First-principles data

Q: What does r2SCAN on HSE06 geometries give for a complex of Hf-site Sn and an interstitial N atom in monoclinic HfO$_{2}$ [P2$_{1}$/c] (charge 0, spin 1/2, about C1 symmetry, nucleus: O with 1 N at 1.32 Å and 2 Hf at 2.15 to 2.48 Å, part of the defect, 1.32 Å from the atom with the most spin) (remark: in a test radical the isotropic part was over 25% off the all-electron value)?
A: The ¹⁷O hyperfine coupling (A$_{xx}$ + A$_{yy}$ + A$_{zz}$)/3 is -51.9 MHz and the anisotropic ¹⁷O hyperfine coupling constant b (A∥ = a + 2b) is -62.9 MHz.

Q: What does DD-PBE0 on HSE06 geometries give for La on Zr's site next to Sc on Zr's site in monoclinic ZrO2 [P21/c] (charge -1, spin 1/2, about C1 symmetry, nucleus: O with 1 O at 2.12 Å, 3 Zr at 2.18 to 2.21 Å and 1 Sc at 2.66 Å, 2.12 Å from the atom with the most spin) (remark: this charge is never the stable one)?
A: The ¹⁷O hyperfine coupling (A$_{xx}$ + A$_{yy}$ + A$_{zz}$)/3 is -72.5 MHz, the anisotropic ¹⁷O hyperfine coupling constant b (A∥ = a + 2b) is -75.8 MHz, the ¹⁷O quadrupole coupling constant is -6.98 MHz and the local spin population from Voronoi analysis is 0.467 electrons.

Q: What does PBEsol on HSE06 geometries give for a complex of O-site C and Al-site Zn in alpha-Al$_{2}$O$_{3}$ (charge +2, spin 1/2, about C1 symmetry, nucleus: O with 1 C at 1.41 Å and 2 Al at 1.88 to 1.98 Å, 1.41 Å from the atom with the most spin)?
A: The ¹⁷O hyperfine coupling (A$_{xx}$ + A$_{yy}$ + A$_{zz}$)/3 is -3.84 MHz, the anisotropic ¹⁷O hyperfine coupling constant b (A∥ = a + 2b) is -15.4 MHz, the ¹⁷O quadrupole coupling constant is -7.40 MHz and the local spin population from Voronoi analysis is 0.085 electrons.